Simulation summary

DFT-r2SCAN predicts that a random alloy of Co0.25Mn0.75Si (P213) has a mean absolute spin magnetic moment within Mn atomic spheres of 2.04 μ_B, a mean absolute spin magnetic moment within Co atomic spheres of 0.52 μ_B and a mean absolute spin magnetic moment within Si atomic spheres of 0.09 μ_B. DFT-r2SCAN predicts that the random-alloy phase of Cu2Cd0.25Mn0.75SiS4 (Pmn21, no. 31) has a mean absolute spin magnetic moment within Mn atomic spheres of 4.18 μ_B. DFT-r2SCAN gives the random-alloy phase of Pd0.746Au0.254 (Fm-3m, no. 225) a mean absolute spin magnetic moment within Pd atomic spheres of 0.29 μ_B. r2SCAN+U predicts that the random-alloy phase of Sr3V1.5Ti0.5O7 (I4/mmm, no. 139) has a mean absolute spin magnetic moment within V atomic spheres of 0.73 μ_B. DFT-r2SCAN predicts that a random alloy of Cu2Zn0.75Fe0.25SnS4 (I-42m) has a mean absolute spin magnetic moment within Fe atomic spheres of 3.22 μ_B. DFT-r2SCAN gives the random-alloy phase of Fe0.5Sn0.5Pt3 (Pm-3m, no. 221) a mean absolute spin magnetic moment within Fe atomic spheres of 3.67 μ_B and a mean absolute spin magnetic moment within Pt atomic spheres of 0.07 μ_B. DFT-r2SCAN gives the random-alloy phase of Fe0.75Mn0.25Pd (P4/mmm, no. 123) a mean absolute spin magnetic moment within Fe atomic spheres of 3.28 μ_B, a mean absolute spin magnetic moment within Mn atomic spheres of 4.03 μ_B and a mean absolute spin magnetic moment within Pd atomic spheres of 0.37 μ_B. r2SCAN+rVV10 gives the random-alloy phase of Pb0.938Cr0.062S (Fm-3m, no. 225) a mean absolute spin magnetic moment within Cr atomic spheres of 3.49 μ_B. r2SCAN+U predicts that the random-alloy phase of Ni0.917Ca0.083Nb2O6 (Pbcn, no. 60) has a mean absolute spin magnetic moment within Ni atomic spheres of 1.71 μ_B. DFT-r2SCAN gives the random-alloy phase of VAl2.25Pt0.75 (I4/mmm, no. 139) a mean absolute spin magnetic moment within V atomic spheres of 1.44 μ_B. r2SCAN+rVV10 predicts that a random alloy of Sc0.75Ti0.25Te (P63/mmc) has a mean absolute spin magnetic moment within Ti atomic spheres of 1.51 μ_B. DFT-r2SCAN gives the random-alloy phase of Cu3V0.5As1.5O8 (P-1, no. 2) a mean absolute spin magnetic moment within Cu atomic spheres of 0.67 μ_B.